DFT results

When an O atom (bonded to 1 Ga and 2 Zn at 1.86 to 1.98 Å) in a-InGaZnO4 model prepared by cooling at 3 K/ps (non-defective cell, melt-quench realization 7) is calculated with r2SCAN (remark: such values missed their lab check; a learned potential made the glass), the ¹⁷O quadrupole coupling constant (C_Q) is 4.49 MHz and the EFG asymmetry parameter η is 0.54.
We ran r2SCAN on an O atom (neighbours Ga at 1.82 Å (which has 4 O), Zn at 1.92 Å (4 O), Zn at 1.95 Å (3 O); 3.47 Å from the defect) at an O vacancy (charge 0; the missing O was bonded to 2 In and 2 Zn; nearest metals Zn at 1.7 Å, In at 2.2 Å, In at 2.6 Å, Zn at 3.0 Å and Ga at 3.1 Å) in amorphous multicomponent oxide with In, Ga and Zn cations in a mole ratio of 1:1:2 (remark: such values missed their lab check; a learned potential made the glass) and found that its ¹⁷O quadrupole coupling constant (C_Q) is 3.79 MHz and its EFG asymmetry parameter η is 0.68.
When an O atom (bonded to 4 In; 3.17 Å from the defect) at an O vacancy holding two H (charge +2; as one H on metal and a hydroxyl; the missing O was bonded to 4 In; nearest metals In at 2.0 Å, In at 2.3 Å, In at 2.4 Å, In at 3.0 Å and In at 3.7 Å) in amorphous In2O3 is calculated with LAK on r2SCAN geometries (remark: such values missed their lab check; a learned potential made the glass), the ¹⁷O quadrupole coupling constant (C_Q) is -1.92 MHz.
We ran r2SCAN on an O atom (neighbours In at 2.03 Å (which has 5 O), In at 2.07 Å (6 O), In at 2.14 Å (6 O); 3.11 Å from the defect) at an O vacancy holding one H (charge +1; as H on metal; the missing O was bonded to 3 In and 1 Zn; nearest metals In at 2.0 Å, In at 2.3 Å, In at 2.5 Å, Zn at 2.6 Å and Zn at 2.6 Å) in amorphous In-Zn oxide (In:Zn = 1:1) (remark: such values missed their lab check; a learned potential made the glass) and found that its ¹⁷O quadrupole coupling constant (C_Q) is 5.33 MHz and its EFG asymmetry parameter η is 0.55.
When an O atom (bonded to 1 In, 1 Ga and 1 Zn at 1.89 to 2.12 Å) in amorphous multicomponent oxide with In, Ga and Zn cations in a mole ratio of 2:1:1 (non-defective cell, melt-quench realization 3) is calculated with r2SCAN with semicore states (remark: such values missed their lab check; a learned potential made the glass), the ¹⁷O quadrupole coupling constant (C_Q) is 6.54 MHz.
When an O atom (bonded to 2 Ga and 1 Zn; 3.51 Å from the defect) at interstitial H (charge -1; as H on metal; nearest metals Ga at 1.6 Å, Zn at 2.1 Å, Ga at 2.7 Å, Ga at 3.1 Å and Ga at 3.2 Å) in amorphous multicomponent oxide with In, Ga and Zn cations in a mole ratio of 1:2:1 is calculated with HSE06 on r2SCAN geometries (remark: such values missed their lab check; a learned potential made the glass; usually not the lowest form at this charge; includes a lasting rearrangement of the glass), the ¹⁷O quadrupole coupling constant (C_Q) is 5.98 MHz.
When an O atom (bonded to 1 In and 2 Ga; 3.38 Å from the defect) at interstitial H (charge -1; as H on metal; nearest metals In at 1.8 Å, Ga at 2.7 Å, In at 2.9 Å, Ga at 3.3 Å and Ga at 3.7 Å) in amorphous In-Ga-Zn oxide (In:Ga:Zn = 2:2:1) is calculated with LAK on r2SCAN geometries (remark: such values missed their lab check; a learned potential made the glass; usually not the lowest form at this charge; includes a lasting rearrangement of the glass), the ¹⁷O quadrupole coupling constant (C_Q) is -4.65 MHz.
We ran LAK on r2SCAN geometries on an O atom (of a hydroxyl; neighbours Zn at 2.10 Å (which has 4 O), In at 2.25 Å (6 O), In at 2.32 Å (6 O); H at 0.973 Å; 0.97 Å from the defect) at interstitial H (charge +1; as a hydroxyl; nearest metals Zn at 2.3 Å, Zn at 2.5 Å, In at 2.5 Å, In at 2.7 Å and In at 2.9 Å) in amorphous In-Ga-Zn oxide (In:Ga:Zn = 5:1:6) (remark: such values missed their lab check; a learned potential made the glass) and found that its ¹⁷O quadrupole coupling constant (C_Q) is -6.80 MHz and its EFG asymmetry parameter η is 0.28.
When an O atom (bonded to 3 Ga; 3.83 Å from the defect) at an O vacancy holding two H (charge +2; as one H on metal and a hydroxyl; the missing O was bonded to 4 Ga; nearest metals Ga at 1.8 Å, Ga at 2.1 Å, Ga at 2.2 Å, Ga at 2.4 Å and Ga at 3.3 Å) in amorphous Ga2O3 is calculated with r2SCAN (remark: such values missed their lab check; a learned potential made the glass), the ¹⁷O quadrupole coupling constant (C_Q) is 5.64 MHz and the EFG asymmetry parameter η is 0.60.
We ran LAK on r2SCAN geometries on an O atom (bonded to 4 In; 3.90 Å from the defect) at interstitial H (charge -1; as a hydroxyl; nearest metals In at 2.5 Å, Zn at 2.6 Å, In at 2.7 Å, In at 2.7 Å and In at 3.0 Å) in amorphous multicomponent oxide with In, Ga and Zn cations in a mole ratio of 4:1:1 (remark: such values missed their lab check; a learned potential made the glass; it may ionize in a larger cell; metals trap two of the electrons, and in HSE06 such forms are almost never as stable as charge +1) and found that its ¹⁷O quadrupole coupling constant (C_Q) is -1.78 MHz.
We ran LAK on r2SCAN geometries on an O atom (bonded to 1 In, 1 Ga and 1 Zn at 1.80 to 2.04 Å) in amorphous In-Ga-Zn oxide (In:Ga:Zn = 3:1:2) (defect-free, quenched sample 7) (remark: such values missed their lab check; a learned potential made the glass) and found that its ¹⁷O quadrupole coupling constant (C_Q) is 5.16 MHz.
When an O atom (bonded to 2 In and 2 Zn; 3.70 Å from the defect) at interstitial H (charge -1; as H on metal; nearest metals In at 1.9 Å, In at 1.9 Å, Zn at 3.5 Å, Zn at 3.5 Å and In at 3.6 Å) in amorphous multicomponent oxide with In, Ga and Zn cations in a mole ratio of 4:2:3 is calculated with r2SCAN (remark: such values missed their lab check; a learned potential made the glass; usually not the lowest form at this charge; includes a lasting rearrangement of the glass), the ¹⁷O quadrupole coupling constant (C_Q) is 2.91 MHz and the EFG asymmetry parameter η is 0.49.
When an O atom (bonded to 1 In and 2 Ga; 2.98 Å from the defect) at an O vacancy (charge +2; the missing O was bonded to 1 In and 2 Ga; nearest metals Ga at 2.0 Å, Ga at 2.1 Å, In at 2.2 Å, Ga at 3.2 Å and In at 3.2 Å) in amorphous In-Ga-O with In:Ga = 3:1 is calculated with LAK on r2SCAN geometries (remark: such values missed their lab check; a learned potential made the glass; the sign means little, as η is near 1), the ¹⁷O quadrupole coupling constant (C_Q) is 4.29 MHz.
When an O atom (bonded to 2 In and 1 Ga; 3.68 Å from the defect) at interstitial H (charge -1; as a hydroxyl; nearest metals In at 2.5 Å, In at 2.6 Å, In at 2.7 Å, Zn at 2.8 Å and In at 2.8 Å) in amorphous multicomponent oxide with In, Ga and Zn cations in a mole ratio of 3:1:1 is calculated with r2SCAN (remark: such values missed their lab check; a learned potential made the glass; metals trap two of the electrons, and in HSE06 such forms are almost never as stable as charge +1; includes a lasting rearrangement of the glass; the sign means little, as η is near 1), the ¹⁷O quadrupole coupling constant (C_Q) is -3.36 MHz and the EFG asymmetry parameter η is 0.92.
When an O atom (bonded to 1 In and 3 Zn; to 4 Zn without the defect; 2.44 Å from the defect) at interstitial H (charge -1; as H on metal; nearest metals Zn at 1.6 Å, Zn at 1.8 Å, Zn at 1.8 Å, Zn at 2.5 Å and Zn at 3.3 Å) in amorphous In-Zn-O with In:Zn = 1:3 is calculated with HSE06 on r2SCAN geometries (remark: such values missed their lab check; a learned potential made the glass; usually not the lowest form at this charge), the ¹⁷O quadrupole coupling constant (C_Q) is 4.56 MHz.